Computed values

Calculations on the gas-phase ligand exchange TiI4 + In(CH3)3 → Ti(CH3)I3 + In(CH3)2I with r2SCAN-D4//ωB97X-D3(BJ) (remark: not checked against measurements) yield a ΔHr(T = 298 K) of -26.3 kJ mol⁻¹.
Calculations on the gas-phase oxidative addition CoCp(CO) + GeH4 → CoH(GeH3)Cp(CO) with PW6B95-D3(BJ)//ωB97X-D3(BJ) (remark: the same calculation in ωB97M-V missed its lab check on transition metals' reaction enthalpies) yield a ΔHr(T = 298 K) of -56.0 kJ mol⁻¹.
Calculations on the homogeneous gas reaction BBr3 + GeH2 → BBr2GeH2Br (bond insertion) with PW6B95-D3(BJ)//ωB97X-D3(BJ) yield a ΔHr(T = 298 K) of -166.7 kJ mol⁻¹.
Calculations on gas-phase HI activation by MoBr4 through oxidative addition to yield MoHBr4I with PBE0-D3(BJ)//ωB97X-D3(BJ) (remark: the same calculation in ωB97M-V missed its lab check on transition metals' reaction enthalpies; a species has a lower, rearranged form) yield a ΔHr(T = 298 K) of 103.0 kJ mol⁻¹.
Calculations on the gas-phase oxidative addition of HBr to the acetylacetonate complex Rh(C2H4)2(acac), yielding the bromine-bearing product RhH(C2H4)2(acac)Br (acac: acetylacetonate) with r2SCAN-D4//ωB97X-D3(BJ) (remark: the same calculation in ωB97M-V missed its lab check on transition metals' reaction enthalpies) yield a ΔHr(T = 298 K) of -18.4 kJ mol⁻¹.
With PW6B95-D3(BJ)//ωB97X-D3(BJ), we obtain for the gas-phase protolysis Ni(CH2CHCH2)Cp + (CH3)3CNH2 → Ni((CH3)3CNH)Cp + CH3CHCH2 (remark: the same calculation in ωB97M-V missed its lab check on transition metals' reaction enthalpies) a ΔHr(T = 298 K) of 34.9 kJ mol⁻¹.
With r2SCAN-D4//ωB97X-D3(BJ), we obtain for the gas-phase ligand exchange WH(O)Cl3 + BH3 → WH2(O)Cl2 + BH2Cl (remark: not checked against measurements) a ΔHr(T = 298 K) of -19.5 kJ mol⁻¹.
Calculations on the gas-phase formation of B(NH2)3 and HBr from BBr(NH2)2 and NH3 by protonolysis with PBE0-D3(BJ)//ωB97X-D3(BJ) yield a ΔHr(T = 298 K) of 9.9 kJ mol⁻¹.
With r2SCAN-D4//ωB97X-D3(BJ), we obtain for the gas-phase ligand exchange Ni(tmeda)Cl2 + AlI3 → Ni(tmeda)ClI + AlClI2 (tmeda: tetramethylethylenediamine) (remark: not checked against measurements) a ΔHr(T = 298 K) of -26.9 kJ mol⁻¹.
With ωB97M-V//ωB97X-D3(BJ), we obtain for the exchange reaction NbBr5(g) + SiH2Cl2(g) → NbHBr4(g) + SiHBrCl2(g) (remark: not checked against measurements) a ΔHr(T = 298 K) of -2.1 kJ mol⁻¹, a reaction Gibbs energy ΔrG at 100 °C and 1 bar of -8.9 kJ mol⁻¹, a reaction Gibbs energy ΔrG at 200 °C and 1 bar of -10.8 kJ mol⁻¹, a reaction Gibbs energy ΔrG at 300 °C and 1 bar of -12.8 kJ mol⁻¹ and a reaction Gibbs energy ΔrG at 400 °C and 1 bar of -14.8 kJ mol⁻¹.
Calculations on the gas-phase formation of SiF3CH3 and CH4 from SiF2(CH3)2 and HF by protonolysis with PBE0-D3(BJ)//ωB97X-D3(BJ) yield a ΔHr(T = 298 K) of -141.6 kJ mol⁻¹.
With CCSD(T)//ωB97X-D3(BJ), we obtain for the gas-phase formation of Ti(NH2)3I and HI from Ti(NH2)2I2 and NH3 by protonolysis (remark: the same calculation in ωB97M-V missed its lab check on transition metals' reaction enthalpies) a ΔHr(T = 298 K) of 69.5 kJ mol⁻¹.
With PBE0-D3(BJ)//ωB97X-D3(BJ), we obtain for the gas-phase protolysis PtF6 + N2H4 → Pt(NH2NH)F5 + HF (remark: the same calculation in ωB97M-V missed its lab check on transition metals' reaction enthalpies; a species has a lower, rearranged form; strong spin-orbit coupling is left out) a ΔHr(T = 298 K) of -325.1 kJ mol⁻¹.